Ga5C3N [P63mc]
functional: BEEF-vdW
remark: doubtful: the gap is so narrow that the bands may be inverted
mean electron mass: 0.10 m_e

C16H14IN3S2 [P1]
functional: r2SCAN+D3(BJ)-ATM
mean electron mass: 3.77 m_e